Simulation summary

We ran r²SCAN on CO2 in Fm-3m (at 6 GPa) (remark: doubtful: it includes the strain energy of another functional's geometry) and found that its enthalpy relative to the Cmce structure is 3683 meV/atom.